DFT results

At the harmonic transition-state theory on r2SCAN+rVV10//rev-vdW-DF2 level, Ru(PF₃)₂* → Ru(PF₃)* + PF₃* on Al-terminated RuAl(100) (remark: the same calculation in rev-vdW-DF2 missed its lab check on barriers; an adsorbate has partly split) shows a log10 of the backward rate constant in s⁻¹ (300 °C, per site at unit coverages) of 1.7.

According to harmonic transition-state theory on RPBE//rev-vdW-DF2, SiI₃CH₃(ads) → SiI₂CH₃(ads) + I(ads) on Si-terminated tetragonal WSi₂(112) has a log10 of the backward rate constant in s⁻¹ (300 °C, per site at unit coverages) of -3.3 and a log10 of the reaction probability per collision from the gas (300 °C) of -10.0.

At the harmonic transition-state theory on rev-vdW-DF2 level, the step TaCl₅* + Al* → TaCl₄* + AlCl* on Al₃Ta(110) with Al termination (remark: this method missed its lab check on barriers; the program warned about an electronic state; a lower path, on which other bonds change too, may exist) shows a log10 of the backward rate constant in s⁻¹ (300 °C, per site at unit coverages) of -0.4.

According to harmonic transition-state theory on r2SCAN+rVV10//rev-vdW-DF2, the reaction ScBr* → Sc* + Br* on Al/Sc-terminated Al3Sc(111) precovered with 12.1 N per nm² (periodic surface cell of 1.16 square nanometres) (remark: the same calculation in rev-vdW-DF2 missed its lab check on clean surfaces' barriers; the surface itself rearranges; the layer rearranges into a higher form than its reference, and a lower one may exist; the layer rearranges into a lower form than its reference; an adsorbed state may be short-lived; the layer has a lower arrangement that the search missed; the barrier may be too high, as the path starts above the reactants' lowest state; the saddle has no imaginary mode on a rigid slab; may include a further rebuilding of the surface) has a log10 of the backward rate constant in s⁻¹ (300 °C, per site at unit coverages) of 7.3.